Relaxed structures from a DFT study of interstitial H at the 90° Shockley partial in C (Fd-3m)

They can include metastable forms and reference structures, such as a clean host or a free molecule. Learned potentials proposed many of the starting structures, and made any amorphous part.

The defect in the dipole's cell (C576H, charge +1), relaxed in r2SCAN:
577
Lattice="12.3639 -12.4029 0.0097 13.8274 12.4029 -0.0127 0 0 10.0687" pbc="T T T"
C 12.924 -10.569 0.014
C 14.336 -10.036 0.016
C 9.911 -8.524 0.011
C 14.277 -8.492 0.012
C 11.362 -7.993 0.011
C 15.7 -7.96 0.009
C 6.918 -6.467 0.011
C 11.337 -6.441 0.01
C 15.687 -6.434 0.009
C 12.796 -5.926 0.01
C 17.128 -5.927 0.003
C 12.814 -4.382 0.01
C 17.144 -4.408 0.009
C 5.401 -3.85 0.003
C 14.279 -3.875 0.01
C 18.591 -3.921 0.019
C 9.894 -3.844 0.006
C 18.625 -2.392 0.033
C 9.956 -2.289 0.009
C 14.342 -2.334 0.011
C 2.362 -1.815 0.014
C 11.473 -1.79 0.01
C 15.808 -1.837 0.01
C 15.932 -0.292 -0.001
C 2.197 -0.247 0.031
C 11.622 -0.245 0.02
C 0.71 0.264 0.013
C 4.98 0.317 0.046
C 13.105 0.26 0.01
C 13.248 1.806 0.009
C 22.376 1.762 0.004
C 4.833 1.894 0.007
C 8.996 1.931 0.019
C 19.252 2.216 0.03
C 14.736 2.315 0.007
C 23.812 2.33 0.002
C 10.428 2.377 0.008
C 19.263 3.807 0.012
C 10.485 3.902 0.005
C 14.813 3.859 0.005
C 20.755 4.345 0.004
C 11.932 4.395 0.004
C 16.299 4.364 0.006
C 11.956 5.926 0.002
C 16.318 5.921 0.002
C 7.638 5.951 -0.003
C 9.08 6.438 0.009
C 13.401 6.439 0
C 17.789 6.44 0.003
C 9.079 7.947 0.021
C 13.386 7.981 -0.003
C 17.768 8.007 -0.002
C 10.507 8.461 -0.005
C 14.823 8.504 -0.003
C 14.76 10.051 -0.004
C 20.075 -1.933 0.1
C 8.773 0.448 0.175
C 20.405 -0.462 0.382
C 7.272 0.459 0.843
C 21.902 -0.449 1.079
C 6.945 1.946 1.139
C 7.66 -3.816 1.234
C 7.672 -2.234 1.204
C 18.074 -0.322 1.247
C 24.748 0.245 1.246
C 8.325 2.477 1.249
C 5.481 4.461 1.231
C 12.596 10.031 1.249
C 10.752 -10.588 1.267
C 12.177 -10.051 1.271
C 12.107 -8.505 1.269
C 16.424 -8.468 1.262
C 9.147 -8.028 1.269
C 13.543 -7.981 1.27
C 9.127 -6.452 1.265
C 13.523 -6.44 1.268
C 17.841 -6.437 1.255
C 19.284 -5.953 1.265
C 6.178 -5.942 1.269
C 10.601 -5.927 1.268
C 14.969 -5.925 1.267
C 19.29 -4.453 1.276
C 10.615 -4.367 1.268
C 14.988 -4.391 1.268
C 6.169 -4.35 1.259
C 20.722 -3.967 1.308
C 12.099 -3.862 1.27
C 16.44 -3.893 1.267
C 20.72 -2.471 1.341
C 16.496 -2.357 1.268
C 3.131 -2.322 1.274
C 12.165 -2.315 1.272
C 17.947 -1.879 1.275
C 22.12 -1.945 1.253
C 4.59 -1.762 1.282
C 13.653 -1.809 1.27
C 9.26 -1.741 1.251
C 13.78 -0.264 1.268
C 4.437 -0.199 1.343
C 9.512 -0.19 1.314
C 15.265 0.242 1.262
C 2.893 0.293 1.303
C 10.969 0.282 1.287
C 19.899 1.692 1.327
C 11.098 1.832 1.271
C 15.436 1.786 1.264
C 2.713 1.856 1.268
C 21.538 2.218 1.265
C 12.562 2.33 1.269
C 16.967 2.282 1.266
C 4.1 2.405 1.259
C 17.027 3.836 1.264
C 21.492 3.815 1.259
C 12.635 3.871 1.264
C 8.345 3.962 1.258
C 18.526 4.334 1.273
C 9.784 4.426 1.262
C 14.101 4.379 1.263
C 9.8 5.937 1.266
C 14.126 5.924 1.26
C 18.533 5.92 1.263
C 11.238 6.439 1.261
C 15.586 6.44 1.26
C 11.228 7.965 1.258
C 15.567 7.993 1.257
C 12.652 8.491 1.255
C 17.022 8.526 1.257
C 14.007 10.566 1.252
C 13.859 12.137 1.253
C 19.543 0.158 1.445
C 7.369 -0.158 2.317
C 22.498 0.198 2.433
C 6.204 2.472 2.435
C 12.927 -10.568 2.529
C 14.337 -10.034 2.533
C 9.906 -8.529 2.525
C 14.277 -8.493 2.528
C 11.36 -7.996 2.526
C 15.7 -7.967 2.525
C 6.917 -6.467 2.527
C 11.337 -6.443 2.526
C 15.686 -6.441 2.525
C 8.39 -5.926 2.52
C 12.797 -5.927 2.527
C 17.122 -5.937 2.519
C 12.816 -4.382 2.527
C 17.136 -4.426 2.525
C 8.394 -4.341 2.512
C 18.574 -3.96 2.528
C 14.282 -3.874 2.526
C 5.433 -3.821 2.523
C 9.889 -3.838 2.527
C 18.593 -2.476 2.539
C 22.829 -2.407 2.519
C 9.94 -2.279 2.532
C 14.348 -2.332 2.526
C 5.391 -2.221 2.515
C 2.354 -1.818 2.527
C 11.466 -1.787 2.535
C 15.813 -1.834 2.524
C 7.019 -1.699 2.451
C 15.937 -0.285 2.515
C 24.043 -0.296 2.475
C 2.192 -0.246 2.537
C 17.398 0.189 2.49
C 0.715 0.264 2.519
C 13.109 0.261 2.539
C 17.654 1.738 2.542
C 13.252 1.806 2.528
C 22.34 1.759 2.497
C 4.808 1.943 2.526
C 8.964 1.88 2.518
C 14.742 2.314 2.525
C 23.8 2.32 2.507
C 10.413 2.354 2.526
C 19.262 3.81 2.549
C 10.477 3.892 2.522
C 14.816 3.859 2.522
C 6.201 3.968 2.473
C 20.755 4.344 2.523
C 11.929 4.389 2.521
C 16.303 4.365 2.522
C 7.631 4.456 2.509
C 11.953 5.922 2.519
C 16.321 5.924 2.518
C 7.638 5.956 2.519
C 9.082 6.437 2.528
C 13.4 6.437 2.517
C 17.796 6.447 2.519
C 9.08 7.942 2.539
C 13.384 7.979 2.514
C 17.779 8.024 2.514
C 10.502 8.467 2.519
C 14.821 8.502 2.514
C 14.756 10.049 2.511
C 11.854 10.545 2.502
C 19.977 -1.946 2.636
C 11.616 -0.243 2.551
C 8.819 0.318 2.555
C 19.248 2.229 2.578
C 5.029 0.446 2.697
C 19.654 -0.462 2.924
C 6.519 0.454 3.376
C 18.148 -0.448 3.621
C 21.955 -0.32 3.725
C 24.738 0.245 3.747
C 6.848 1.934 3.671
C 10.743 -10.59 3.779
C 12.172 -10.054 3.785
C 12.105 -8.507 3.786
C 16.422 -8.463 3.788
C 9.158 -8.011 3.785
C 13.542 -7.983 3.787
C 9.135 -6.445 3.781
C 13.522 -6.442 3.786
C 17.843 -6.436 3.775
C 6.178 -5.943 3.785
C 10.604 -5.923 3.784
C 14.967 -5.927 3.784
C 19.284 -5.947 3.787
C 6.169 -4.353 3.779
C 10.618 -4.366 3.784
C 14.987 -4.396 3.785
C 19.292 -4.444 3.795
C 20.727 -3.959 3.812
C 12.102 -3.861 3.785
C 16.435 -3.902 3.784
C 7.656 -3.817 3.77
C 20.721 -2.455 3.838
C 16.489 -2.377 3.784
C 3.122 -2.331 3.78
C 12.171 -2.316 3.788
C 7.664 -2.231 3.752
C 17.924 -1.929 3.772
C 22.097 -1.896 3.769
C 4.558 -1.763 3.778
C 13.661 -1.808 3.785
C 9.221 -1.741 3.811
C 13.797 -0.263 3.79
C 4.288 -0.192 3.84
C 15.287 0.243 3.779
C 2.843 0.287 3.805
C 10.919 0.289 3.821
C 20.13 1.722 3.848
C 11.089 1.832 3.79
C 15.44 1.788 3.785
C 2.708 1.859 3.785
C 12.561 2.328 3.784
C 16.96 2.285 3.784
C 21.586 2.29 3.785
C 4.1 2.42 3.786
C 8.289 2.396 3.759
C 17.025 3.84 3.783
C 21.525 3.846 3.778
C 8.328 3.925 3.767
C 12.634 3.871 3.781
C 18.523 4.345 3.791
C 9.775 4.408 3.778
C 14.102 4.378 3.779
C 5.483 4.457 3.752
C 9.795 5.926 3.781
C 14.126 5.923 3.777
C 18.531 5.924 3.781
C 11.236 6.432 3.776
C 15.586 6.438 3.776
C 11.227 7.957 3.772
C 15.566 7.99 3.772
C 12.652 8.49 3.77
C 17.017 8.521 3.772
C 12.596 10.034 3.763
C 14.008 10.566 3.766
C 13.862 12.136 3.756
C 9.366 -0.194 3.86
C 20.506 0.175 3.963
C 6.427 -0.177 4.83
C 12.924 -10.569 5.048
C 9.911 -8.524 5.044
C 14.277 -8.492 5.046
C 11.362 -7.993 5.045
C 15.7 -7.959 5.044
C 6.919 -6.465 5.045
C 11.338 -6.441 5.044
C 15.688 -6.433 5.043
C 8.393 -5.929 5.037
C 12.797 -5.925 5.044
C 17.129 -5.926 5.037
C 8.399 -4.35 5.028
C 12.817 -4.38 5.044
C 17.146 -4.407 5.043
C 5.401 -3.85 5.037
C 14.284 -3.872 5.043
C 9.894 -3.844 5.041
C 22.834 -2.425 5.022
C 5.342 -2.293 5.028
C 9.956 -2.289 5.044
C 14.352 -2.33 5.043
C 2.362 -1.815 5.048
C 11.473 -1.79 5.043
C 15.827 -1.832 5.038
C 6.796 -1.725 4.963
C 15.991 -0.292 5.015
C 24.094 -0.289 5.006
C 17.558 0.196 4.983
C 22.65 0.19 4.966
C 0.71 0.264 5.046
C 13.11 0.26 5.041
C 17.699 1.739 5.019
C 13.25 1.806 5.043
C 22.373 1.76 5.033
C 4.833 1.894 5.041
C 14.741 2.314 5.04
C 23.81 2.329 5.034
C 10.428 2.378 5.042
C 6.206 2.452 4.968
C 19.268 3.812 5.048
C 10.485 3.902 5.039
C 14.815 3.858 5.039
C 6.197 3.958 5.002
C 20.757 4.348 5.038
C 7.63 4.447 5.024
C 11.932 4.395 5.038
C 16.301 4.363 5.039
C 11.956 5.926 5.036
C 16.319 5.92 5.037
C 7.638 5.951 5.032
C 9.081 6.435 5.042
C 13.401 6.44 5.034
C 17.789 6.44 5.037
C 9.08 7.941 5.049
C 13.385 7.981 5.031
C 17.769 8.007 5.032
C 10.506 8.459 5.025
C 14.823 8.504 5.031
C 14.76 10.051 5.029
C 11.861 10.541 5.017
C 14.336 -10.036 5.05
C 18.593 -3.922 5.054
C 18.633 -2.394 5.061
C 20.078 -1.938 5.134
C 2.197 -0.247 5.065
C 11.624 -0.245 5.054
C 4.98 0.317 5.08
C 8.995 1.931 5.053
C 19.261 2.228 5.063
C 8.772 0.448 5.209
C 20.412 -0.461 5.391
C 7.271 0.459 5.877
C 21.913 -0.454 6.102
C 7.672 -2.234 6.238
C 6.945 1.946 6.174
C 10.753 -10.588 6.299
C 12.177 -10.051 6.304
C 12.108 -8.505 6.303
C 16.425 -8.467 6.296
C 9.149 -8.027 6.303
C 13.544 -7.981 6.304
C 9.128 -6.451 6.299
C 13.524 -6.439 6.302
C 17.842 -6.435 6.29
C 19.283 -5.951 6.302
C 6.179 -5.941 6.304
C 10.601 -5.927 6.302
C 14.97 -5.923 6.301
C 10.615 -4.367 6.302
C 14.99 -4.389 6.302
C 19.292 -4.448 6.311
C 6.169 -4.349 6.294
C 20.728 -3.976 6.337
C 12.1 -3.861 6.303
C 16.444 -3.889 6.301
C 7.661 -3.815 6.268
C 16.501 -2.354 6.301
C 3.131 -2.322 6.308
C 12.166 -2.315 6.304
C 17.96 -1.87 6.311
C 22.128 -1.949 6.28
C 4.59 -1.762 6.317
C 13.656 -1.808 6.3
C 9.26 -1.741 6.285
C 13.788 -0.264 6.293
C 18.1 -0.329 6.303
C 9.512 -0.19 6.347
C 15.284 0.242 6.277
C 24.748 0.245 6.274
C 2.893 0.293 6.337
C 10.969 0.282 6.319
C 11.099 1.832 6.305
C 15.443 1.784 6.292
C 2.713 1.856 6.302
C 21.544 2.22 6.298
C 12.563 2.33 6.301
C 16.975 2.276 6.294
C 4.1 2.405 6.294
C 8.325 2.477 6.284
C 17.03 3.834 6.297
C 21.495 3.818 6.293
C 12.635 3.871 6.298
C 8.345 3.962 6.293
C 18.528 4.335 6.307
C 9.784 4.426 6.297
C 14.102 4.379 6.296
C 5.481 4.462 6.266
C 9.801 5.936 6.3
C 14.126 5.924 6.294
C 18.533 5.921 6.298
C 11.238 6.439 6.294
C 15.586 6.44 6.293
C 11.228 7.964 6.291
C 15.567 7.993 6.291
C 12.652 8.491 6.288
C 17.022 8.526 6.292
C 12.596 10.031 6.28
C 14.006 10.566 6.285
C 13.859 12.137 6.284
C 20.736 -2.493 6.353
C 4.436 -0.199 6.377
C 19.918 1.702 6.358
C 19.601 0.165 6.469
C 7.369 -0.158 7.351
C 8.394 -4.341 7.546
C 5.391 -2.221 7.549
C 7.019 -1.699 7.486
C 15.914 -0.286 7.54
C 24.052 -0.295 7.506
C 17.38 0.198 7.534
C 22.521 0.199 7.467
C 22.348 1.761 7.53
C 23.804 2.321 7.541
C 6.205 2.472 7.47
C 6.202 3.969 7.507
C 7.631 4.457 7.543
C 13.384 7.979 7.548
C 17.779 8.024 7.549
C 14.821 8.503 7.548
C 14.756 10.049 7.545
C 11.859 10.544 7.535
C 12.927 -10.568 7.563
C 14.338 -10.034 7.567
C 9.907 -8.528 7.559
C 14.277 -8.492 7.562
C 11.361 -7.995 7.561
C 15.701 -7.965 7.559
C 6.918 -6.467 7.561
C 11.337 -6.443 7.56
C 15.687 -6.438 7.559
C 8.391 -5.926 7.555
C 12.797 -5.927 7.561
C 17.126 -5.932 7.554
C 12.815 -4.382 7.56
C 17.138 -4.417 7.56
C 14.281 -3.874 7.56
C 18.583 -3.939 7.568
C 5.433 -3.821 7.557
C 9.889 -3.837 7.561
C 18.594 -2.436 7.577
C 22.836 -2.409 7.553
C 9.94 -2.279 7.566
C 14.344 -2.334 7.558
C 2.354 -1.817 7.561
C 11.467 -1.787 7.568
C 15.808 -1.835 7.555
C 2.191 -0.246 7.571
C 11.616 -0.243 7.582
C 0.714 0.264 7.553
C 8.82 0.318 7.589
C 13.11 0.261 7.567
C 17.649 1.74 7.579
C 13.251 1.806 7.559
C 4.808 1.943 7.56
C 8.964 1.88 7.552
C 19.254 2.226 7.611
C 14.742 2.313 7.555
C 10.414 2.354 7.56
C 19.263 3.81 7.584
C 10.477 3.892 7.556
C 14.816 3.859 7.554
C 20.756 4.344 7.558
C 11.929 4.389 7.555
C 16.303 4.364 7.555
C 11.954 5.923 7.553
C 16.321 5.924 7.552
C 7.639 5.958 7.554
C 9.083 6.437 7.563
C 13.4 6.437 7.552
C 17.796 6.447 7.553
C 9.083 7.941 7.574
C 10.505 8.465 7.554
C 20.033 -1.945 7.653
C 5.029 0.446 7.732
C 19.967 -0.484 7.77
C 6.519 0.454 8.41
H 18.978 -0.222 8.633
C 6.848 1.934 8.705
C 10.744 -10.59 8.814
C 12.173 -10.053 8.82
C 12.105 -8.507 8.82
C 16.423 -8.462 8.823
C 9.159 -8.011 8.82
C 13.542 -7.983 8.821
C 9.135 -6.445 8.815
C 13.521 -6.442 8.82
C 17.844 -6.434 8.809
C 6.177 -5.944 8.819
C 10.604 -5.924 8.818
C 14.966 -5.928 8.818
C 19.285 -5.943 8.821
C 6.169 -4.353 8.813
C 10.618 -4.367 8.818
C 14.982 -4.399 8.819
C 19.294 -4.437 8.832
C 20.731 -3.957 8.849
C 12.101 -3.861 8.819
C 16.429 -3.906 8.819
C 7.656 -3.817 8.804
C 16.466 -2.39 8.82
C 3.121 -2.331 8.814
C 12.169 -2.316 8.821
C 7.664 -2.231 8.786
C 17.902 -1.919 8.825
C 22.114 -1.899 8.811
C 4.558 -1.763 8.812
C 13.657 -1.809 8.819
C 9.222 -1.741 8.845
C 17.897 -0.439 8.772
C 13.785 -0.262 8.821
C 22.001 -0.322 8.771
C 15.264 0.244 8.812
C 24.741 0.245 8.784
C 2.842 0.287 8.839
C 11.089 1.832 8.824
C 15.43 1.789 8.818
C 2.708 1.86 8.82
C 12.561 2.328 8.817
C 16.95 2.29 8.819
C 21.592 2.292 8.821
C 4.1 2.421 8.82
C 8.29 2.396 8.793
C 17.022 3.842 8.817
C 21.526 3.846 8.814
C 8.328 3.925 8.802
C 12.634 3.871 8.814
C 18.522 4.343 8.825
C 9.775 4.408 8.813
C 14.101 4.378 8.813
C 5.484 4.458 8.786
C 9.795 5.927 8.817
C 14.125 5.923 8.811
C 18.53 5.923 8.815
C 11.237 6.432 8.811
C 15.585 6.438 8.81
C 11.228 7.958 8.808
C 15.566 7.99 8.807
C 12.652 8.49 8.805
C 17.017 8.521 8.806
C 12.598 10.034 8.799
C 14.009 10.566 8.801
C 13.864 12.137 8.792
C 20.734 -2.452 8.881
C 4.287 -0.192 8.874
C 9.366 -0.194 8.893
C 10.919 0.289 8.854
C 20.135 1.72 8.877
C 20.562 0.182 8.984
C 6.427 -0.177 9.864
C 6.796 -1.725 9.997
C 24.1 -0.289 10.048
C 22.66 0.192 10.018
C 6.206 2.452 10.002
C 6.197 3.958 10.035
C 8.392 -5.93 10.072
C 8.398 -4.351 10.062
C 22.836 -2.424 10.066
C 5.342 -2.293 10.062
C 17.449 0.202 10.056
C 17.667 1.742 10.058
C 7.63 4.447 10.057
C 11.864 10.541 10.057
